Computed values

Task: estimate the SevenNet-0 (machine-learned potential) result for Cu2TiCr3S8 in R-3m.
Answer: mean atomic volume 17 Å^3/atom

Task: estimate the PBE result for neutral interstitial magnesium (Mgᵢ) in magnesium dichloride in P4₂/mnm ((001)-oriented, in-plane biaxial strain of -1%, supercell size 24 atoms).
Answer: maximum host-atom displacement Δr_max 1.745 Å